First-principles data

[PET-OMAD-S (machine-learned potential)] HfPtPd2 [P4/mmm]: bulk modulus = 197 GPa
[PBEsol] BaCaPd2O6 [Amm2]: formation energy = -1.47 eV per atom
[PBEsol] NaAcPb2S4 [I4/mmm]: hole mass (harmonic mean over directions) = 0.134 m_e, shear modulus (Hill average) = 27.58 GPa, Young's modulus (Hill average) = 70.77 GPa, elastic constant C11 = 138.9 GPa, elastic constant C12 = 19.17 GPa, elastic constant C13 = 18.05 GPa
[HSEsol] K2AuBrCl3 [Amm2] (remark: doubtful: a missing or small moment may come from starting with too little spin, or none): density of states within about 0.4 eV of the Fermi level = 0.298 states/eV per atom
[LAK] CsGeO6I [P312]: volume = 16.8 Å³ per atom
[MVS] YGaN2 [P-4m2]: hole mass (harmonic mean over directions) = 1.430 m_e
[PBEsol] Sc2HfVO [P4/mmm] (remark: not the ground state): magnetic moment = 0.23 μB per atom
[r2SCAN] YNiHgGe2 [I-4m2], in the unit cell of YNiHgSi2: density of states within about 0.2 eV of the Fermi level = 0.230 states/eV per atom
[PBEsol] Hf2SnSb3 [P-4m2]: bulk modulus = 97 GPa
[LDA] indium tantalate [Cmmm], -1% uniaxial deformation along [100]: energy relative to the unstrained cell = 1.897 meV/atom, uniaxial stress, positive in tension = -4.540 GPa
[HSE06+D3(BJ)] VSTe [R-3m]: lowest optical phonon at the zone centre (negative if imaginary) = 34.76 cm⁻¹
[WC] tetragonal lanthanum niobate, (001)-plane biaxial strain: -0.8%: energy relative to the unstrained cell = 1.444 meV/atom, mean in-plane stress, positive in tension = -2.075 GPa
[SevenNet-l3i5+D3(BJ) (machine-learned potential)] LuSc3C2Cl4 [Pm]: shear modulus (Hill average) = 22.26 GPa, Young's modulus (Hill average) = 55.67 GPa, highest zone-centre vibration of the computed cell = 597.2 cm⁻¹, energy of mixing from Lu2CCl2 and Sc2CCl2 in the R-3m structure = -0.050 meV/atom, Poisson's ratio (Hill average) = 0.250
[v2-sregTM] FeIr5 [Cmmm], -1.2% uniaxial deformation along [100]: calculated band gap = 0.00 eV
[HSE06] BaZnBiBr [R-3m]: volume = 36.0 Å³ per atom
[PBEsol] TaNbFe [Imma]: density of states within about 0.2 eV of the Fermi level = 1.118 states/eV per atom